Simulation summary

Q: What does revTPSS give for ordered WSe0.5Te1.5 [P2_1/m, no. 11] (remark: doubtful: it includes the strain energy of another functional's geometry)?
A: The formation energy is -0.21 eV per atom.

Q: What does OFR2 give for intermetallic Ce2Pt2In [P4/mbm, no. 127] (remark: doubtful: it includes the strain energy of another functional's geometry)?
A: The formation energy is -1.03 eV per atom.